With DFT (r2SCAN), we obtain for monoclinic Li₄SnGeO₆ in C2, monoclinic a volume of 9 Å³ per atom. Calculations on tetragonal CaMg₃₀FeO₃₂ (calcium magnesium iron oxide) in P4/mmm, tetragonal with r2SCAN+U yield a distance to the next valence band of its spin of 2.05 eV and a distance to the valence top of the other spin of 0.64 eV. With DFT (r2SCAN), we obtain for trigonal silver(I) hexafluoroarsenate in P3̄1c, trigonal an energy above hull of 0.0 meV/atom, a cohesive energy of 3.45 eV/atom and a density of 4.38 g/cm³. With r2SCAN+U, we obtain for monoclinic CaV₃O₈ (calcium vanadium oxide) in C2/m, monoclinic a mean electron mass of 1.80 electron masses. With DFT (r2SCAN), we obtain for tetragonal Li₂AgF₆ (lithium silver fluoride) in P4₂/mnm, tetragonal an electron density of states mass of 32 m_e, an effective density of conduction states at 300 K of 4.5e+21 per cm³, a distance to the next conduction band of its spin of 0.00 eV, a hole mass of 2.8 m_e, a hole density of states mass of 15 m_e and an effective density of valence states at 300 K of 1.5e+21 per cm³. With DFT (r2SCAN), we obtain for cubic Y₆MnS₈ (yttrium manganese sulfide) in Fm3̄m, cubic a states at the Fermi level of 0.24 per eV per atom. Calculations on MgRh4Sn6 in I-42m with DFT (r2SCAN) yield a permittivity at 633 nm (ε1) of 11 and a permittivity at 633 nm (ε2) of 16. Calculations on cubic LiScPtSi (lithium scandium platinum silicide) in F4̄3m, cubic with r2SCAN+SOC yield a r2SCAN gap with the coupling of 1.35 eV. Calculations on orthorhombic Sc₆InGa₅ intermetallic in Immm, orthorhombic with DFT (r2SCAN) yield a calculated band gap of 0.0 eV. Calculations on rhombohedral Na₆Pb₃P₄S₁₆ in R3m, rhombohedral with DFT (r2SCAN) yield a nearest neighbours (P–S) of 2.04 Å, a nearest neighbours (Na–S) of 2.81 Å and a nearest neighbours (Pb–S) of 2.83 Å. With DFT (r2SCAN), we obtain for tetragonal HfCoRu₂C (hafnium cobalt ruthenium carbide) in P4/mmm, tetragonal an interband ε2 (0.5 eV) of 21, an interband ε2 (0.75 eV) of 17, an interband ε2 (1 eV) of 14, an interband ε2 (1.25 eV) of 18, an interband ε2 (1.5 eV) of 22 and an interband ε2 (2 eV) of 19. Calculations on triclinic Ag₃CoCl₂F₆ in P1̄, triclinic with r2SCAN+U yield an energy of formation of -1.4 eV per atom. With DFT (r2SCAN), we obtain for tetragonal ScHfRuCu intermetallic in P4mm, tetragonal an energy of formation of -0.5 eV per atom. With r2SCAN+rVV10, we obtain for orthorhombic RbLiBi₂Se₄ (rubidium lithium bismuth selenide) in Cmcm, orthorhombic a field gradient Vzz (Rb) of 1.55 ×10²¹ V/m², a field gradient's asymmetry (Rb) of 0.96, a quadrupole coupling size (Rb) of 5.00 MHz, a highest NQR line (Rb) of 2.86 MHz, a field gradient Vzz (Li) of -0.083 ×10²¹ V/m² and a field gradient's asymmetry (Li) of 0.77. With r2SCAN+rVV10, we obtain for triclinic C₁₉H₂₄N₄O₃ in P1, triclinic an electrons per atom (filled shells, C 2p) of 2.7, a band centre from the valence band top (filled shells, C 2p) of -4.75 eV, an electrons per atom (filled shells, H 1s) of 0.7, a band centre from the valence band top (filled shells, H 1s) of -5.04 eV, an electrons per atom (filled shells, O 2p) of 4.6 and a band centre from the valence band top (filled shells, O 2p) of -3.22 eV. Calculations on Zr2ZnGa3 in Fmmm with DFT (r2SCAN) yield an absorption of a small sphere in water (400 to 700 nm) of 11 μm²/μm³ and an absorption of a small sphere in water (700 to 1350 nm) of 5.4 μm²/μm³. Calculations on Ba2RhPt3Sb4 in P-4m2 with DFT (r2SCAN) yield an electrons per atom (filled shells, Ba 5p) of 6.0, a band centre from the Fermi level (filled shells, Ba 5p) of -13.55 eV, an electrons per atom (filled shells, Rh 4d) of 8.6, a band centre from the Fermi level (filled shells, Rh 4d) of -2.09 eV, an electrons per atom (filled shells, Pt 5d) of 9.2 and a band centre from the Fermi level (filled shells, Pt 5d) of -3.56 eV. With r2SCAN+rVV10, we obtain for trigonal Ba₂YSe₃ (barium yttrium selenide) in P3̄m1, trigonal a nearest neighbours (Y–Se) of 2.95 Å and a nearest neighbours (Ba–Se) of 3.21 Å. With r2SCAN+U, we obtain for trigonal Tl₃Fe₂PaO₆ (thallium iron protactinium oxide) in P3̄m1, trigonal a sizes of spin moments (with spin-orbit coupling, Fe) of 3.29 μB. Calculations on orthorhombic LiPaSnSe₄ (lithium protactinium tin selenide) in Imma, orthorhombic with r2SCAN+rVV10 yield an energy of formation of -1.2 eV per atom. With DFT (r2SCAN), we obtain for U2RuC2 in I4/mmm a resistivity times mean free path along worst axis of 351 ×10⁻¹⁶ Ω m². Calculations on orthorhombic NbVW₂ intermetallic in Immm, orthorhombic with DFT (r2SCAN) yield a states at the Fermi level per eV per atom of its element (Nb 4d) of 0.65, a states at the Fermi level per eV per atom of its element (V 3d) of 1.13 and a states at the Fermi level per eV per atom of its element (W 5d) of 0.44. With DFT (r2SCAN), we obtain for tetragonal Zr₂Ni₂GaBi intermetallic in I4̄2d, tetragonal an elastic constant (C11) of 238 GPa, an elastic constant (C12) of 73.0 GPa, an elastic constant (C13) of 70.7 GPa, an elastic constant (C33) of 235 GPa, an elastic constant (C44) of 68.9 GPa and an elastic constant (C66) of 69.9 GPa. With DFT (r2SCAN), we obtain for monoclinic Y₃Cu₂Al₄ intermetallic in C2/m, monoclinic a mean Bader charge (Y) of 1.57 e, a mean Bader charge (Cu) of -1.66 e and a mean Bader charge (Al) of -0.35 e. Calculations on tetragonal ScZr₂Zn intermetallic in I4/mmm, tetragonal with DFT (r2SCAN) yield a quadrupole coupling size (Zn) of 6.58 MHz and a highest NQR line (Zn) of 1.97 MHz. Calculations on trigonal Nb₂CTeS in P3m1, trigonal with r2SCAN+rVV10 yield a calculated band gap with spin-orbit coupling of 0.00 eV. In the lab, CaTa2O6 (phase not stated) shows a band gap of 4.0 eV. With hybrid DFT (HSE06), we obtain for cubic calcium metatantalate a calculated band gap of 4.0 eV. With r2SCAN+rVV10, we obtain for monoclinic platinum(V) fluoride in C2/c, monoclinic an energy of formation of -1.3 eV per atom. With DFT (r2SCAN), we obtain for monoclinic YMg₁₁Rh intermetallic in C2/m, monoclinic an absorption of a small sphere in water (400 to 700 nm) of 15 μm²/μm³ and an absorption of a small sphere in water (700 to 1350 nm) of 4.3 μm²/μm³. Calculations on monoclinic RuSbP in P2₁/c, monoclinic with DFT (r2SCAN) yield a reflectance (450 nm) of 42 %, a reflectance (550 nm) of 40 %, a reflectance (633 nm) of 39 % and a reflectance (650 nm) of 39 %. Calculations on CsCu2TcCl8 in C2/m with r2SCAN+U+rVV10 yield a net moment of 0.2 μB per atom. Calculations on CaPb3Br8 in R-3m with hybrid DFT (HSE06) yield a calculated band gap of 3.7 eV.